Simulation summary

A substitutional magnesium impurity at the boron site in cubic BN (S = 1/2 center, net charge 0, symmetry ~C3v) was studied in DD-PBE0 on HSE06 geometries, where its total net spin on boron atoms equals -0.01 electrons, its total net spin on magnesium atoms equals 0.03 electrons and its total net spin on nitrogen atoms equals 0.99 electrons.